Computed values

monoclinic LaAu₉Zn₃ intermetallic in #12 by DFT (r2SCAN) => DOS at EF 0.33 per eV per atom
tetragonal NiRuRh₆ intermetallic in #123 by DFT (r2SCAN) => DOS at EF 1.04 per eV per atom
tetragonal ZnSn₄ intermetallic in #139 by DFT (r2SCAN) => DOS at EF 0.44 per eV per atom
hexagonal hafnium nickel antimonide (Hf₅NiSb₃) in #193 by DFT (r2SCAN) => DOS at EF 0.60 per eV per atom
tetragonal RhPd₂Cu₉ intermetallic in #123 by DFT (r2SCAN) => DOS at EF 0.51 per eV per atom
monoclinic Y₂PtSn intermetallic in #11 by DFT (r2SCAN) => DOS at EF 0.25 per eV per atom
Pd4Pt2Sn in C2/m by DFT (r2SCAN) => DOS at EF 0.61 per eV per atom
monoclinic Sc₃CuSn₃ intermetallic in #12 by DFT (r2SCAN) => DOS at EF 0.58 per eV per atom
orthorhombic RuRhPt intermetallic in #59 by DFT (r2SCAN) => DOS at EF 1.17 per eV per atom
BaPdAg2In4 in R-3m by DFT (r2SCAN) => DOS at EF 0.40 per eV per atom
orthorhombic copper arsenide (Cu₅As₂) in #72 by DFT (r2SCAN) => DOS at EF 0.30 per eV per atom
orthorhombic calcium gallium phosphide (Ca₃GaP) in #62 by r2SCAN+rVV10 => DOS at EF 0.31 per eV per atom
tetragonal Sc₂HfZr₄Ti intermetallic in #123 by DFT (r2SCAN) => DOS at EF 1.33 per eV per atom
Ag3Mn2Br8 in C2/m by r2SCAN+U+rVV10 => DOS at EF 0.48 per eV per atom
rhombohedral Y₈GeSi₃Se₄ in #166 by DFT (r2SCAN) => DOS at EF 0.14 per eV per atom
monoclinic scandium ruthenium telluride (Sc₄RuTe) in #11 by DFT (r2SCAN) => DOS at EF 0.75 per eV per atom
orthorhombic Ti₁₃Sn₃ intermetallic in #38 by DFT (r2SCAN) => DOS at EF 0.67 per eV per atom
tetragonal Nb₆NiPd intermetallic in #139 by DFT (r2SCAN) => DOS at EF 1.02 per eV per atom
MgTaTeO6 in P-31c by DFT (r2SCAN) => DOS at EF 0.069 per eV per atom
tetragonal CaMg₂Ga intermetallic in #129 by DFT (r2SCAN) => DOS at EF 0.40 per eV per atom
tetragonal zirconium vanadium ruthenium boride (ZrV₂Ru₅B₂) in #127 by DFT (r2SCAN) => DOS at EF 0.25 per eV per atom
Bi-2223 (Sr₂Ca₂Bi₂Cu₃O₁₀) by r2SCAN+U => DOS at EF 0.11 per eV per atom
tetragonal calcium titanium iridium silicide (Ca₂TiIr₄Si₃) in #115 by DFT (r2SCAN) => DOS at EF 0.41 per eV per atom
monoclinic barium rhodium carbide (Ba₃RhC₄) in #12 by DFT (r2SCAN) => DOS at EF 0.41 per eV per atom